Simulation summary

At the r2SCAN level, Li₂ZrV₂O₅ in P1̄ shows an atomic volume of 9.6 Å³/atom.
According to r2SCAN+rVV10, NaVN₂ in C2/c has a magnetic moment of 0.00 Bohr magnetons per atom.